Simulation summary

PBEsol on r2SCAN geometries gives the Ge recoil in SiGe (No. 216) (PKA bonded to 4 Si, 144-atom supercell, T = 0 K, recoil about 3° off [-1-1-1] and 3° from the direction to a bonded neighbor, impact parameter 0.1 Å with the Si atom 2.4 Å ahead, single trajectory at a PKA energy of 11.9 eV) (remark: not checked against measurements) an E_stored (relaxed defect configuration) of 5.76 eV.

HSE06 on r2SCAN geometries gives a recoiling As atom in GaAs (F-43m) (bonded to 4 Ga, 144-atom cell at 0 K, kicked about 3° off [100], 52° from pointing at a bonded neighbour, on a line that passes 1.9 Å from the Ga atom 4.3 Å ahead, one trajectory after a recoil of 13.1 eV) (remark: not checked against measurements) an E_stored (relaxed defect configuration) of 7.62 eV.

DFT (r2SCAN) gives the O recoil in Al2O3 (corundum lattice, primary knock-on atom with 4 bonds to Al, 190-atom simulation cell at 0 K, initial velocity along [-0.57 1 -0.43 -0.25], 48° off the direction of a bond partner, impact parameter 1.1 Å for the O atom 4.5 Å ahead, one run at a recoil energy of 32.6 eV) (remark: not checked against measurements) an E_stored (relaxed defect configuration) of 11.27 eV.

HSE06 on r2SCAN geometries predicts that a recoiling N atom in Si2N2O (sinoite structure, axes c < b < a, bonded to 3 Si, 200-atom cell at 0 K, kicked along [0.34 0.45 -1], 51° from pointing at a bonded neighbour, on a line that passes 1.3 Å from the Si atom 1.1 Å ahead, one trajectory after a recoil of 17.2 eV) (remark: not checked against measurements) has an E_stored (relaxed defect configuration) of 9.96 eV.

RPBE on r2SCAN geometries predicts that the C recoil in SiC (No. 216) (one 29.7 eV recoil event along [-0.08 -1 -0.75] in a 184-atom cell at 0 K, 4-fold coordinated by Si, launched 33° from the vector to a bonded neighbour, initial line of flight passing 0.5 Å from the C atom 3.0 Å ahead) (remark: not checked against measurements) has an E_stored (relaxed defect configuration) of 5.94 eV.

r2SCAN molecular dynamics predicts that a recoiling N atom in AlN (P63mc) (wurtzite structure, bonded to 4 Al, 192-atom cell at 0 K, kicked along [0.11 0.08 -0.19 -1], 10° from pointing at a bonded neighbour, on a line that passes 0.3 Å from the Al atom 1.9 Å ahead) (remark: not checked against measurements) has a stored defect energy after relaxation (51.4 eV PKA) of 9.56 eV.

r2SCAN molecular dynamics predicts that the Ge recoil in Ge (No. 227) (PKA coordinated by 4 Ge, 144-atom supercell, 0 K, recoil direction [-1 -0.32 -0.49], 54° from the direction to a bonded neighbor, impact parameter 0.6 Å with the Ge atom 4.7 Å ahead) (remark: not checked against measurements) has a stored defect energy after relaxation (14.3 eV PKA) of 6.01 eV.

HSE06 on r2SCAN geometries predicts that a recoiling N atom in Si3N4 (β-Si3N4 structure, off the threefold axes, bonded to 3 Si, 182-atom cell at 0 K, kicked about 3° off the line of one of its bonds, away from that neighbour, 54° from pointing at a bonded neighbour, 93° from the c axis, on a line that passes 0.2 Å from the N atom 4.2 Å ahead, one trajectory after a recoil of 20.6 eV) (remark: not checked against measurements) has an E_stored (relaxed defect configuration) of 10.39 eV.

PBEsol on r2SCAN geometries predicts that the C recoil in C (No. 227) (primary knock-on atom with 4 bonds to C, given 46.9 eV of kinetic energy along [0.69 1 -0.38], 54° from head-on with a bonded neighbor, aimed 0.8 Å wide of the C atom 4.3 Å ahead, one 184-atom simulation at 0 K) (remark: not checked against measurements; run without spin, though a magnetic state lies lower) has an E_stored (relaxed defect configuration) of 18.15 eV.

r2SCAN molecular dynamics gives the O recoil in MgO (No. 225) (184-atom simulation box at 0 K, 6 bonded Mg neighbours, impulse along [-0.24 -0.73 1] at 37° to the direction towards one of them, O atom 2.9 Å forward along the recoil axis and 0.7 Å off it) (remark: not checked against measurements) a stored defect energy after relaxation (24.8 eV PKA) of 9.94 eV.

r2SCAN molecular dynamics gives a recoiling O atom in SiO2 (α-quartz structure, bonded to 2 Si, 180-atom cell at 0 K, kicked about 3° off the line of one of its bonds, away from that neighbour, 43° from pointing at a bonded neighbour, 109° from the c axis, on a line that passes 1.1 Å from the Si atom 1.2 Å ahead) (remark: not checked against measurements) a stored defect energy after relaxation (18.8 eV PKA) of 8.23 eV and a stored defect energy after relaxation (20.6 eV PKA) of 7.76 eV.